Calculated properties

SrAgSeCl (P4/nmm); PET-OMAD-S (machine-learned potential); G_H: 18.95 GPa; polycrystalline Young's modulus (Hill): 49.70 GPa; elastic stiffness coefficient c11: 77.01 GPa; elastic stiffness coefficient c12: 30.72 GPa; elastic stiffness coefficient c13: 33.08 GPa; elastic stiffness coefficient c33: 53.55 GPa